Calculated properties

DFT (PBEsol) gives ScInAlN3 (Imm2, #44) (remark: doubtful: it includes the strain energy of another functional's geometry) a formation energy of -1.0 eV per atom.

rev-vdW-DF2 predicts that ordered Sn0.5Ge0.5Te (Pmn21, #31) (at 4 GPa) has a calculated E_gap of 0.0 eV.

WC predicts that an atomically thin sheet of ZrNCl (+1.2% biaxial strain in its plane) has a strain energy per atom of 3.589 meV per atom and a mean in-plane 2D stress (positive = tensile) of 1.992 N/m.

HSEsol predicts that Cs2AgAlBr6 (Fm-3m, #225) has a calculated lowest direct bandgap of 2.271 eV.

PET-MAD-S 1.6 (machine-learned potential) predicts that La2Ag4PbGa (R-3m, #166) has a formation energy of -0.3 eV per atom.

DFT (r2SCAN) gives Sr2PbSnO6 (P4/mmm, #123) (remark: doubtful: it includes the strain energy of another functional's geometry) a formation energy of -2.2 eV per atom.

revTPSS gives ordered YGa1.5Al0.5N3 (Cm, #8) a cell volume per atom of 13 Å3/atom.

PET-OMAD-S (machine-learned potential) gives LaYAl2O6 (R32, #155) (+1.2% biaxial strain in the (0001) plane) a cell volume per atom of 11 Å3/atom.

DFT (PBE) predicts that Ni3Cu3Sn2 (Pm, #6) (+1.5% shear strain between [010] and [001]) has a calculated E_gap of 0.0 eV.

DFT (PBE) predicts that CdO (Fm-3m, #225) (at 16 GPa) has an average DOS within approximately ±0.2 eV of the Fermi level of 0.030 states/eV per atom.

DFT (LDA) predicts that CuAu-ordered Ga0.5Al0.5As (P-4m2, #115) (+2% biaxial strain in the (001) plane, other dimensions held) has a lowest zone-center optical phonon frequency (negative if imaginary) of 86.35 1/cm.

LAK predicts that β1-Cu3Al (Fm-3m, #225) has a formation energy of -0.2 eV per atom. Measurements on Cu3Al (phase not stated) find a formation enthalpy of -16.8 kcal/mol (298 K).

DFT (r2SCAN) predicts that TiF (P42/mmc, #131) (at 10 GPa) has an average DOS within approximately ±0.2 eV of the Fermi level of 0.898 states/eV per atom.

SevenNet-0 (machine-learned potential) gives SnSi3C2Ge2 (Pm) an elastic Debye temperature θ_D of 368.9 K.

DFT (PBE) gives CaFCl (P4/nmm) an electron effective mass m* of 0.70 m_e.

DFT (r2SCAN) gives Ga5AlN6 (R3, #146) (-1.6% biaxial strain in the (0001) plane) a (0001) out-of-plane strain of 0.773 %.